Ni3Bi4 (space group C2/m) / r2SCAN / hyperbolic bandwidth: 0.00 eV / average interband dielectric loss factor ε″ over the 800–2500 nm band: 53
Ra(OH)At·4H2O (space group P-1) / r2SCAN+rVV10 / average Bader charge of Ra: 1.71 e / average Bader charge of O: -1.28 e / average Bader charge of H: 0.60 e / average Bader charge of At: -0.69 e